WCo2Ga (P4/mmm) by PBEsol+DMFT → maximum long-time d-shell magnetic moment in the paramagnetic phase 0.148 μB, largest instantaneous d-electron local moment 1.419 μB, quasiparticle mass enhancement 1/Z 1.373
GaVO$_4$ (Cmcm) by PBEsol+DMFT → maximum long-time d-shell magnetic moment in the paramagnetic phase 0.041 μB, largest instantaneous d-electron local moment 1.474 μB
Cu$_2$CoSiSe$_4$ (Fmm2) by PBEsol+DMFT → maximum long-time d-shell magnetic moment in the paramagnetic phase 2.787 μB, largest instantaneous d-electron local moment 2.842 μB
WCo$_2$ (Fd$\bar{3}$m) by PBEsol+DMFT → maximum long-time d-shell magnetic moment in the paramagnetic phase 0.341 μB, largest instantaneous d-electron local moment 1.516 μB, quasiparticle mass enhancement 1/Z 1.435
Ta3NbC2 (Pm) by PBEsol+DMFT → maximum long-time d-shell magnetic moment in the paramagnetic phase 0.044 μB, largest instantaneous d-electron local moment 1.679 μB, quasiparticle mass enhancement 1/Z 1.023
Y$_2$CoRu$_3$P$_4$ (C222), +2% (001) biaxial strain by PBEsol+DMFT → maximum long-time d-shell magnetic moment in the paramagnetic phase 0.372 μB, largest instantaneous d-electron local moment 1.452 μB, quasiparticle mass enhancement 1/Z 1.354
RuCoPbO$_6$ (P312) by PBEsol+DMFT → maximum long-time d-shell magnetic moment in the paramagnetic phase 1.176 μB, largest instantaneous d-electron local moment 1.985 μB
NbCoNiAl (F$\bar{4}$3m), +1% [111] uniaxial strain by PBEsol+DMFT → maximum long-time d-shell magnetic moment in the paramagnetic phase 0.478 μB, largest instantaneous d-electron local moment 1.722 μB, quasiparticle mass enhancement 1/Z 1.564
CuBC$_4$N$_4$ (P$\bar{4}$3m) by PBEsol+DMFT → maximum long-time d-shell magnetic moment in the paramagnetic phase 0.006 μB, largest instantaneous d-electron local moment 0.348 μB
CoSn$_4$ (Ccce) by PBEsol+DMFT → maximum long-time d-shell magnetic moment in the paramagnetic phase 0.085 μB, largest instantaneous d-electron local moment 1.353 μB, quasiparticle mass enhancement 1/Z 1.141
Ni$_2$Ga$_2$Si (P$\bar{3}$m1) by PBEsol+DMFT → maximum long-time d-shell magnetic moment in the paramagnetic phase 0.021 μB, largest instantaneous d-electron local moment 0.964 μB, quasiparticle mass enhancement 1/Z 1.098
L21 Co$_2$MnSb, P = 3 GPa by PBEsol+DMFT → maximum long-time d-shell magnetic moment in the paramagnetic phase 3.572 μB, largest instantaneous d-electron local moment 3.711 μB
Ta$_2$NbIn (P4/mmm) by PBEsol+DMFT → maximum long-time d-shell magnetic moment in the paramagnetic phase 0.020 μB, largest instantaneous d-electron local moment 1.673 μB, quasiparticle mass enhancement 1/Z 1.018
InMnVBr$_6$ (P312) by PBEsol+DMFT → maximum long-time d-shell magnetic moment in the paramagnetic phase 4.772 μB, largest instantaneous d-electron local moment 4.798 μB
FeCu$_2$Ga$_4$ (I4/mmm) by PBEsol+DMFT → maximum long-time d-shell magnetic moment in the paramagnetic phase 0.547 μB, largest instantaneous d-electron local moment 1.742 μB, quasiparticle mass enhancement 1/Z 1.460
Ag4Au2TaNbSe3S5 (Pm) by PBEsol+DMFT → maximum long-time d-shell magnetic moment in the paramagnetic phase 0.049 μB, largest instantaneous d-electron local moment 1.674 μB